Simulation summary

evGW0@r2SCAN gives CsGaBr6 (P1) a calculated lowest direct bandgap of 5.489 eV.